First-principles data

When N on P's site next to a vacancy of P in zinc-blende InP [F-43m] (charge 0, spin 1/2, about C1 symmetry, nucleus: In with 3 P at 2.58 to 2.66 Å and 1 In at 3.24 Å, 4.24 Å from the atom with the most spin) is calculated with HSE06 (remark: this charge is never the stable one; the isotropic part lacks core polarization), the A(¹¹⁵In) principal value (smallest in magnitude) is 784 MHz, the principal ¹¹⁵In hyperfine coupling constant of intermediate magnitude is 788 MHz and the principal ¹¹⁵In hyperfine coupling constant of largest magnitude is 850 MHz.